DFT results

Calculations on Sc2CrMn3 in C2 with r²SCAN yield a states at the Fermi level per eV per atom of its element (Sc 3d) of 0.93, a states at the Fermi level per eV per atom of its element (Cr 3d) of 0.42 and a states at the Fermi level per eV per atom of its element (Mn 3d) of 0.50.

Calculations on GdPdSb in P63mc with r²SCAN yield a field gradient Vzz (Gd) of 2.56 ×10²¹ V/m², a field gradient's asymmetry (Gd) of 0.00, a quadrupole coupling size (Gd) of 78.5 MHz, a highest NQR line (Gd) of 39.2 MHz, a field gradient Vzz (Pd) of 0.30 ×10²¹ V/m² and a field gradient's asymmetry (Pd) of 0.25.

With r²SCAN+rVV10, we obtain for Rb<sub>4</sub>(O<sub>2</sub>)<sub>2</sub>Cl in P2/m, No. 10 a distance to the next valence band of its spin of 0.01 eV.

Calculations on C<sub>14</sub>H<sub>16</sub>N<sub>2</sub>O<sub>4</sub> in Pc, No. 7 with r²SCAN+rVV10 yield a mean Bader basin volume (C) of 9.5 Å³, a mean Bader basin volume (H) of 5.5 Å³, a mean Bader basin volume (O) of 17.5 Å³ and a mean Bader basin volume (N) of 14.9 Å³.